molybdenum disilicide (MoSi$_{2}$) [#139], B in an interstitial position; PBEsol (remark: not checked against measurements; may not be converged with the cell's size); formation energy above that of the most favorable B site, at the Si-rich extreme where the formation energy of a native defect falls to zero 0.51 eV